{"compound": "Al at the Σ9 (221)[11̄0] symmetric tilt grain boundary in fcc Rh", "system": "substituting for Rh, 1.15 solute atoms per nm²", "method": "DFT-r2SCAN", "nearest-neighbour Al–Rh spacing (minimum) [Å]": 2.63, "q_Bader(Al solute) [e]": 2.13, "expansion normal to the boundary relative to the clean boundary [Å]": 0.00}